DFT results

Q: What does r²SCAN+D3(BJ) give for a 2D sheet of ordered In0.5Ga0.5Se (2L, θ = 180°, Se atop Se) (remark: doubtful)?
A: The conduction band minimum below the vacuum level is 4.17 eV.

Task: estimate the LDA result for a 2D sheet of GeC (bilayer, one layer rotated by 180°, C directly above Ge).
Answer: ionisation energy 5.24 eV

Task: estimate the PBE+D3(BJ) result for a 2D sheet of ordered In0.5Ga0.5S (bilayer, parallel stacking, S over S) (remark: doubtful).
Answer: conduction band minimum below the vacuum level 4.21 eV

Task: estimate the PET-MAD-S 1.6+D3(BJ) (machine-learned potential) result for a 2D sheet of AsSbSe2Te.
Answer: formation energy per atom -0.04 eV atom⁻¹

Q: What does LDA give for CuAu-ordered Ga2SbAs (P-4m2) (1 + 1 superlattice) (remark: doubtful: the k-mesh, or the interpolation on it, may be too coarse)?
A: The G_VRH is 33.79 GPa, the VRH Young's modulus is 86.34 GPa, the Poisson's ratio ν_H in the Hill approximation is 0.278, the empirical-model Hv is 5.103 GPa, the longitudinal sound velocity v_l (polycrystalline) is 4.429 km s⁻¹ and the transverse sound velocity v_t of the polycrystalline aggregate is 2.458 km s⁻¹.

Task: estimate the LDA result for a sheet of CrPCl (two layers, turned 180°, P over Cr).
Answer: largest local spin magnetic moment μ_spin 2.155 μB

Task: estimate the GGA-PBE result for Na2Zn3Te4 (No. 215).
Answer: calculated electronic band gap 1.16 eV

Q: What does GGA-PBEsol give for Ru4Zn2SnGe (P4/mmm) (1 + 1 superlattice)?
A: The electronic DOS in a window of about ±0.4 eV centered on the Fermi energy is 0.917 states/eV per atom.

Task: estimate the B3LYP result for ordered CsI0.5Br0.5 (No. 123) ((1,1) superlattice).
Answer: calculated electronic band gap 5.48 eV

Q: What does LAK give for AgCuSn (No. 139)?
A: The electronic DOS in a window of about ±0.4 eV centered on the Fermi energy is 0.311 states/eV per atom.

Q: What does GGA-PBE give for CeYCu2Zn2P4 (Pc) (2 + 2 superlattice)?
A: The net spin moment is 0.09 μB/atom.

Q: What does SevenNet-l3i5 (machine-learned potential) give for Al2AsP (R3m)?
A: The C44 is 30.84 GPa and the maximum zone-centre phonon frequency ω_max of the modelled cell is 401.4 cm-1.